First-principles data

crystal, space group, case, functional, remark, result
ZrB2 (zirconium diboride), P6/mmm, "solute Ir atoms, chemical-potential range limited by precipitation of the pure elements or by vacancies forming spontaneously, without other compounds as competing phases", r²SCAN, this method missed its lab check; may not be converged with the cell's size; this route is in doubt, "activation energy for Zr-vacancy-mediated diffusion at equilibrium under Zr-rich conditions, referenced to the most stable site 12.01 eV; Q (V_Zr mechanism, equilibrium, B-rich, from the most stable site) 6.11 eV"
ZrSi2 (zirconium disilicide), Cmcm, "solute Ni atoms, chemical-potential range limited by precipitation of the pure elements or by vacancies forming spontaneously, without other compounds as competing phases", PBEsol on r2SCAN geometries, the same calculation in r2SCAN missed its lab check, "activation energy for Zr-vacancy-mediated diffusion at equilibrium under Zr-rich conditions, referenced to the most stable site 10.92 eV; Q (V_Si mechanism, equilibrium, Zr-rich, from the most stable site) 1.36 eV; Q (V_Zr mechanism, equilibrium, Si-rich, from the most stable site) 6.36 eV; activation energy for Si-vacancy-mediated diffusion at equilibrium under Si-rich conditions, referenced to the most stable site 3.64 eV"
ZrN (zirconium nitride), Fm-3m, "solute Os atoms, chemical-potential range limited by precipitation of the pure elements or by vacancies forming spontaneously, without other compounds as competing phases", optB86b-vdW on r2SCAN geometries, the same calculation in r2SCAN missed its lab check; this route is in doubt, "activation energy for Zr-vacancy-mediated diffusion at equilibrium under Zr-rich conditions, referenced to the most stable site 6.54 eV; Q (V_Zr mechanism, equilibrium, N-rich, from the most stable site) 2.71 eV"
ZrC, Fm-3m, "dissolved Li, rich limits set by the pure elements or spontaneous vacancies, ignoring other compounds", optB86b-vdW on r2SCAN geometries, the same calculation in r2SCAN missed its lab check, "activation energy for Zr-vacancy-mediated diffusion at equilibrium under Zr-rich conditions, referenced to the most stable site 11.72 eV; Q (V_Zr mechanism, equilibrium, C-rich, from the most stable site) 9.35 eV"